Compound; Symmetry; Case; Functional; Remark; Result
SiC; P6₃mc, hexagonal; Si-site Ti at an a-type TED, 4H polytype, b = 1/3⟨11-20⟩, line direction [0001], slip plane (11̄00), lowest-energy core found, defect spacing 10.1 Å along the line; DFT-r2SCAN; "this method missed its lab check in Si; may not be converged with the cell's size; a better reconstructed core would probably bind less"; dislocation binding energy of the defect with charge 0, positive if attractive 2.56 eV
Si; Fd-3m; interstitial Co at the 90° Shockley partial, Burgers vector 1/6⟨112⟩, line along ⟨110⟩, glide plane (111), core structure: glide set, with the single-period reconstruction, one defect per 15.4 Å of line; HSE06 on r²SCAN geometries; "the same calculation in r2SCAN missed its lab check; the clean core has a lower form, which was corrected for"; "defect–dislocation binding energy at midgap E_F, q = 0 at the core and q = +1 in the bulk, positive for attraction 0.11 eV; dislocation binding energy of the defect with charge +1, positive if attractive 0.09 eV; dislocation binding energy of the defect with charge 0, positive if attractive 0.67 eV"
GaAs; F4̄3m, cubic; V_As defect at the pure-edge Lomer dislocation with As core, Burgers vector 1/2⟨110⟩, line along ⟨110⟩, glide plane (001), core structure: 5/7 ring, one defect per 16.0 Å of line; DFT-r2SCAN; "this method missed its lab check in Si; the clean dislocation would itself be charged; includes the potential of a charged line, which depends on the cell; the crystal between the cell's cores is strongly sheared"; dislocation binding energy (positive = attractive), E_F at 47% of the gap above the VBM, charge -1 at the core and +1 in the bulk 1.68 eV
InP; F-43m; C on In's site at the In core of the 90° Shockley partial, Burgers vector 1/6⟨112⟩, line along ⟨110⟩, glide plane (111), core structure: glide set, with the double-period reconstruction, one defect per 16.7 Å of line; dielectric-dependent r²SCAN hybrid on r²SCAN geometries; "the same calculation in r2SCAN missed its lab check in Si; the core shifts or is rebuilt, so it depends on the defects' spacing; includes the potential of a charged line, which depends on the cell"; dislocation binding energy (positive = attractive), E_F at 64% of the gap above the VBM, charge +2 at the core and +1 in the bulk 1.52 eV